With PET-MAD-S 1.6 (machine-learned potential), we obtain for BaKF₃ [Pm-3m] a ΔHf of -3.23 eV atom⁻¹.
With vdW-DF-C09, we obtain for alpha-Bi₂Mg₃ a ΔHf of -0.24 eV atom⁻¹. Experiment gives Bi2Mg3 (P-3m1) a formation enthalpy of -155 kJ/mol (La2O3 type (D5_2), 298 K).